Simulation summary

Ta6NiPt (space group #200) by PBEsol+DMFT => largest long-lived d-shell local moment in the paramagnetic state 0.083 Bohr magnetons, maximum instantaneous local moment of a d shell 1.088 Bohr magnetons, quasiparticle mass enhancement factor m*/mb 1.050